Calculated properties

BeGeO4Sr in No. 82 was studied in r2SCAN, where its quadrupole coupling size (Be) equals 0.269 MHz, its highest NQR line (Be) equals 0.134 MHz, its field gradient Vzz (Ge) equals 1.27 ×10²¹ V/m², its field gradient's asymmetry (Ge) equals 0.00, its quadrupole coupling size (Ge) equals 6.02 MHz and its highest NQR line (Ge) equals 1.00 MHz. KO8Os2Rb in No. 119 was studied in r2SCAN, where its quadrupole coupling size (K) equals 0.852 MHz and its highest NQR line (K) equals 0.426 MHz. SrY3Zn4 in No. 123 was studied in r2SCAN, where its quadrupole coupling size (Zn) equals 3.72 MHz and its highest NQR line (Zn) equals 1.06 MHz. Within r2SCAN+rVV10, GeSbS in Pnna is found to have a quadrupole coupling size (S) of 26.5 MHz and a highest NQR line (S) of 13.8 MHz.